{"compound": "VNi3(112) [I4/mmm]/Cu2GeSe3(010) [Cc] interface", "method": "r2SCAN+rVV10", "remark": "this method failed a lab check: work of separation", "interface separation energy [J/m2]": 2.48}
{"compound": "ZnO(0001) covered by Hf2Ni", "method": "r2SCAN with HSE06 band edges", "remark": "this method failed its lab check", "Schottky barrier Φn [eV]": -0.14, "Schottky barrier Φp [eV]": 2.64}
{"compound": "BN(0001) [P63/mmc]/NbRuSb(110) [F-43m] interface", "method": "r2SCAN+rVV10", "interface separation energy [J/m2]": 0.53, "shortest nearest-neighbour distance across the interface [angstrom]": 2.39, "interface dipole potential step ΔV [eV]": -0.71}
{"compound": "Cu2S(100) [P43212]/InSb(110) [F-43m] heterointerface", "method": "r2SCAN+rVV10 with HSE06 band edges", "VBO (Cu2S − InSb) [eV]": -0.65}
{"compound": "NiSi2(111)/1L-WSe2 contact", "method": "r2SCAN+rVV10", "rigid work of separation [J/m2]": 0.358, "sheet-to-surface distance [angstrom]": 3.219, "WF of the contact [eV]": 4.644, "vacuum level (VL) shift due to the added sheet [eV]": -0.214}
{"compound": "InGaAs (In content 56.25%)–AlAsSb (Sb content 50%) heterointerface, coherently strained to (001)-oriented InP", "method": "HSE06 + SOC", "CBO (AlAs0.5Sb0.5 − In0.5625Ga0.4375As) [eV]": 0.910, "VBO (In0.5625Ga0.4375As − AlAs0.5Sb0.5) [eV]": 0.055, "calculated band gap Eg of In0.5625Ga0.4375As [eV]": 0.601, "calculated band gap Eg of AlAs0.5Sb0.5 [eV]": 1.566}
{"compound": "GaN(11−20)/Ag(111) interface", "method": "r2SCAN+rVV10", "separation between the metal and substrate slabs [angstrom]": 2.19}
{"compound": "VN(100) [Fm-3m]/PbTiO3(100) [P4mm] interface", "method": "r2SCAN+rVV10", "remark": "this method failed a lab check: work of separation", "interface separation energy [J/m2]": 2.52}